Calculated properties

Task: estimate the an optimally tuned hybrid (PBE-based) result for In2BrCl (space group Amm2).
Answer: tuned share of exact exchange at short range 38.1 % and spread of the Wannier function that it's tuned on 2.90 Å²

Q: What does an optimally tuned hybrid (PBE-based) give for monoclinic Tl2Ge2O7 (space group P2_1/c)?
A: The tuned share of exact exchange at short range is 23.1 % and the spread of the Wannier function that it's tuned on is 0.89 Å².